First-principles data

Crystal & Space group & System & Method & Remark & Result \\
\hline
RbClF & I4/mmm & - & LDA & - & harmonic mean of the directional hole effective masses 2.843 mₑ \\
Cd4ZnSe5 & I-4m2 & - & optB88-vdW & - & computed VBM–CBM gap 0.4 eV \\
Si2GeSn & P3m1 & -3% biaxial strain in the (10-10) plane, other dimensions held & r²SCAN & - & DOS within ~0.2 eV of EF 0.100 states/eV per atom; energy difference ΔE with respect to the unstrained lattice 26.93 meV per atom; average in-plane stress (σxx + σyy)/2 (tensile > 0) -6.209 GPa \\
BaCu2O2 & I4_1/amd & +1.5% shear strain between [100] and [001] & LDA & - & energy difference ΔE with respect to the unstrained lattice 0.187 meV per atom; shearing stress (τ) 0.253 GPa \\
Mg3HgZn4S8 & P3m1 & - & PBEsol & - & frequency of the lowest Γ-point optical mode (negative values denote imaginary frequencies) 21.43 cm^-1 \\
IrCuAl2 & Cmme & - & PET-OMAD-S (machine-learned potential) & - & mean atomic volume 13 Å³ per atom \\
WPt3 & I4/mmm & at 5 GPa & SG4 & - & mean atomic volume 15 Å³ per atom \\
Be2SrAs2 & P-3m1 & - & SOGGA & doubtful & ε∞ (isotropic average) 11.20; long-wavelength refractive index n∞ averaged over polarisation directions 3.347 \\
Ca4N2HCl & R-3m & - & r2SCAN+SOC & - & enthalpy of formation -1.4 eV/atom \\
D019 WCo3 & - & -3% biaxial strain in the (10-10) plane & optB88-vdW & - & magnetic moment 0.2 μB/atom \\
Ba2SrCa & F-43m & - & PBEsol & - & enthalpy of formation 0.0 eV/atom \\
Sb2Se2Te & R3m & -3% uniaxial strain along [0001] & r2SCAN+D3(BJ) & without LO-TO splitting & highest Γ-point phonon frequency 193 cm^-1 \\
Hf2GaC & P6_3/mmc & - & HSEsol & - & DOS within ~0.2 eV of EF 0.213 states/eV per atom \\
ZrSe2Cl2 & C2/m & - & rev-vdW-DF2 & - & mean atomic volume 25 Å³ per atom \\
ZnCrF6 & R-3 & -2.4% uniaxial strain along [0001] & MACE-MPA-0 (machine-learned potential) & - & frequency of the lowest Γ-point optical mode (negative values denote imaginary frequencies) 95.56 cm^-1 \\
VMoSi3Ge & Cm & - & PBEsol & - & longitudinal sound velocity vl (polycrystalline) 7.911 km s⁻¹; vt (polycrystal) 4.927 km s⁻¹; elastic-constant Debye temperature TD 681.9 K \\